Simulation summary

| Compound | Space group | Functional | Remark | Result | measured |
|---|---|---|---|---|---|
| Ca2BaS3 | P-3m1 | r2SCAN and r2SCAN+rVV10 | - | high-frequency relative permittivity 4.64; ionic part of the relative permittivity 6.98; optical refractive index 2.15; birefringence 0.017; reflectance R (hν < Eg) 0.134; electronic polarisability 20.3 Å³ per formula unit | - |
| SnBa3TeS4 | Cmcm | r2SCAN and r2SCAN+rVV10 | - | high-frequency relative permittivity 5.19; ionic part of the relative permittivity 11.9; optical refractive index 2.28; birefringence 0.023; reflectance R (hν < Eg) 0.152; electronic polarisability 39.0 Å³ per formula unit | - |
| Y2Ge2O7 | P43212 | DFT-r2SCAN | - | high-frequency relative permittivity 3.49; ionic part of the relative permittivity 7.33; optical refractive index 1.87; birefringence 0.014; reflectance R (hν < Eg) 0.092; electronic polarisability 15.6 Å³ per formula unit | refractive index = 1.84 |
| MgSrBaAs2 | Cmc21 | r2SCAN and r2SCAN+rVV10 | - | high-frequency relative permittivity 7.85; ionic part of the relative permittivity 6.87; optical refractive index 2.80; birefringence 0.078; reflectance R (hν < Eg) 0.225; electronic polarisability 25.2 Å³ per formula unit | - |
| LuSeO3F | P21/c | DFT-r2SCAN | - | high-frequency relative permittivity 3.48; ionic part of the relative permittivity 7.31; optical refractive index 1.87; birefringence 0.152; reflectance R (hν < Eg) 0.091; electronic polarisability 8.40 Å³ per formula unit | - |
| CoCu2SiO5 | C2/m | r2SCAN+U and HSE06 | - | high-frequency relative permittivity 3.60; ionic part of the relative permittivity 4.75; optical refractive index 1.90; birefringence 0.081; reflectance R (hν < Eg) 0.096; electronic polarisability 11.4 Å³ per formula unit | - |
| Na3ThP3O11 | P-1 | DFT-r2SCAN | - | high-frequency relative permittivity 2.73; ionic part of the relative permittivity 8.44; optical refractive index 1.65; birefringence 0.026; reflectance R (hν < Eg) 0.061; electronic polarisability 19.8 Å³ per formula unit | - |
| LaCaNS | R3m | DFT-r2SCAN | - | high-frequency relative permittivity 6.18; ionic part of the relative permittivity 15.8; optical refractive index 2.49; birefringence 0.118; reflectance R (hν < Eg) 0.182; electronic polarisability 12.6 Å³ per formula unit | - |
| Ba3PtS2 | Immm | DFT-HSE06 | - | high-frequency relative permittivity 5.55; optical refractive index 2.35; birefringence 0.061; reflectance R (hν < Eg) 0.163; electronic polarisability 27.9 Å³ per formula unit | - |
| itsiite (CaBa2Si4B2O14) | - | DFT-r2SCAN | - | high-frequency relative permittivity 2.67; ionic part of the relative permittivity 4.56; optical refractive index 1.63; birefringence 0.007; reflectance R (hν < Eg) 0.058; electronic polarisability 26.4 Å³ per formula unit | - |
| MoSr3O6 | P21/c | DFT-HSE06 | - | high-frequency relative permittivity 3.96; optical refractive index 1.99; birefringence 0.031; reflectance R (hν < Eg) 0.109; electronic polarisability 17.4 Å³ per formula unit | - |
| ZnCsPO4 | Pna21 | DFT-r2SCAN | has imaginary modes | high-frequency relative permittivity 2.59; optical refractive index 1.61; birefringence 0.015; reflectance R (hν < Eg) 0.055; electronic polarisability 9.74 Å³ per formula unit; highest polar LO phonon frequency 1165 cm^-1 | - |
| Sc2Ba9Si6O24 | R-3 | DFT-HSE06 | - | high-frequency relative permittivity 3.21; optical refractive index 1.79; birefringence 0.011; reflectance R (hν < Eg) 0.081; electronic polarisability 62.8 Å³ per formula unit | - |
| ZnMg2O3 | P-3m1 | DFT-HSE06 | - | high-frequency relative permittivity 3.37; optical refractive index 1.84; birefringence 0.015; reflectance R (hν < Eg) 0.087; electronic polarisability 5.96 Å³ per formula unit | - |
| low-temperature argyrodite Cu8GeS6 | - | DFT-HSE06 | - | high-frequency relative permittivity 8.14; optical refractive index 2.85; birefringence 0.102; reflectance R (hν < Eg) 0.231; electronic polarisability 39.9 Å³ per formula unit | - |
| W2Ca2SrBa3O12 | P1 | DFT-r2SCAN | - | high-frequency relative permittivity 4.13; ionic part of the relative permittivity 21.1; optical refractive index 2.03; birefringence 0.008; reflectance R (hν < Eg) 0.116; electronic polarisability 35.6 Å³ per formula unit | - |
| PrNaTe2 | Fd-3m | DFT-HSE06 | - | high-frequency relative permittivity 6.64; optical refractive index 2.58; birefringence 0.000; reflectance R (hν < Eg) 0.194; electronic polarisability 20.8 Å³ per formula unit | - |
| Ba2Ta6O21Te2 | C2/m | DFT-r2SCAN | - | high-frequency relative permittivity 4.41; ionic part of the relative permittivity 29.7; optical refractive index 2.10; birefringence 0.124; reflectance R (hν < Eg) 0.126; electronic polarisability 57.8 Å³ per formula unit | - |
| Ag3InP2O8 | C2/m | DFT-HSE06 | - | high-frequency relative permittivity 3.38; optical refractive index 1.84; birefringence 0.033; reflectance R (hν < Eg) 0.087; electronic polarisability 18.7 Å³ per formula unit | - |
| Pb2B2O5 | P1 | DFT-HSE06 | - | high-frequency relative permittivity 3.99; optical refractive index 2.00; birefringence 0.078; reflectance R (hν < Eg) 0.111; electronic polarisability 14.5 Å³ per formula unit | - |
| Mg3CuO4 | Cmmm | DFT-HSE06 | - | high-frequency relative permittivity 3.51; optical refractive index 1.87; birefringence 0.043; reflectance R (hν < Eg) 0.092; electronic polarisability 8.15 Å³ per formula unit | - |
| Sb2O5 | C2/c | DFT-r2SCAN | - | high-frequency relative permittivity 4.55; ionic part of the relative permittivity 8.66; optical refractive index 2.13; birefringence 0.046; reflectance R (hν < Eg) 0.131; electronic polarisability 10.5 Å³ per formula unit | refractive index = 2 (at 589 nm) |
| CdNaPO4 | Pnma | DFT-HSE06 | - | high-frequency relative permittivity 2.68; optical refractive index 1.64; birefringence 0.029; reflectance R (hν < Eg) 0.058; electronic polarisability 7.65 Å³ per formula unit | - |
| Ta2MgSr3O9 | P-3m1 | DFT-r2SCAN | has imaginary modes | high-frequency relative permittivity 4.02; ionic part of the relative permittivity 38.5; optical refractive index 2.00; birefringence 0.023; reflectance R (hν < Eg) 0.112; electronic polarisability 23.1 Å³ per formula unit | - |
| AlF3 | P4/nmm | DFT-HSE06 | - | high-frequency relative permittivity 1.83; optical refractive index 1.35; birefringence 0.003; reflectance R (hν < Eg) 0.022; electronic polarisability 2.42 Å³ per formula unit | AlF3 (R-3c): refractive index = 1.376 |
| K3As | P63/mmc | DFT-HSE06 | - | high-frequency relative permittivity 6.05; optical refractive index 2.46; birefringence 0.159; reflectance R (hν < Eg) 0.178; electronic polarisability 21.8 Å³ per formula unit | - |
| MnMg2N2 | C2/m | DFT-HSE06 | - | high-frequency relative permittivity 11.8; optical refractive index 3.43; birefringence 1.172; reflectance R (hν < Eg) 0.301; electronic polarisability 11.1 Å³ per formula unit | - |
| NZP-type CdZr4P6O24 | - | DFT-HSE06 | - | high-frequency relative permittivity 2.80; optical refractive index 1.67; birefringence 0.000; reflectance R (hν < Eg) 0.064; electronic polarisability 45.5 Å³ per formula unit | - |
| PdK2H4 | I4/mmm | DFT-HSE06 | - | high-frequency relative permittivity 2.66; optical refractive index 1.63; birefringence 0.066; reflectance R (hν < Eg) 0.057; electronic polarisability 11.0 Å³ per formula unit | - |
| CuCaF4 | I4/mcm | PBEsol+U | - | high-frequency relative permittivity 2.55; ionic part of the relative permittivity 4.97; optical refractive index 1.60; birefringence 0.040; reflectance R (hν < Eg) 0.053; electronic polarisability 6.04 Å³ per formula unit | - |
| SmKP2S6 | P21 | DFT-HSE06 | - | high-frequency relative permittivity 4.52; optical refractive index 2.13; birefringence 0.080; reflectance R (hν < Eg) 0.130; electronic polarisability 31.5 Å³ per formula unit | - |
| PtSi3P2 | P1 | DFT-HSE06 | - | high-frequency relative permittivity 15.2; optical refractive index 3.89; birefringence 0.201; reflectance R (hν < Eg) 0.350; electronic polarisability 20.3 Å³ per formula unit | - |